ZnO (zinc oxide) (Cmcm, No. 63) | r2SCAN | formation energy: -1.51 eV/atom [expt.: ZnO (P63mc): formation enthalpy -83.17 kcal/mol (powder, 298 K, inactive, BET 0.5 m2/g)]
SnFe<sub>6</sub>La<sub>12</sub> (Im-3, No. 204) | r2SCAN | bulk modulus: 37 GPa
TaLaN<sub>2</sub>S (P4mm, No. 99) | r2SCAN+D4 | magnetic moment: 0.00 μB/atom
Sc<sub>2</sub>Ge<sub>5</sub> (Cmmm, No. 65) | r2SCAN | magnetic moment: 0.00 μB/atom
chalcopyrite-type LiPN<sub>2</sub> | AFQMC on cohesion (against r2SCAN) | correction by AFQMC to the cohesive energy: 0.04 eV per atom
HgAg<sub>2</sub>GeTe<sub>4</sub> (I-42m, No. 121) | r2SCAN+rVV10 | magnetic moment: 0.00 μB/atom
Zr<sub>2</sub>FeMnY<sub>2</sub>Ca<sub>2</sub>O<sub>12</sub> (Cc, No. 9) | HSE06 | mean altermagnetic splitting in HSE06: 0.066 eV
HfRaO<sub>3</sub> (Pm-3m, No. 221) | HSE06 | calculated band gap: 5.21 eV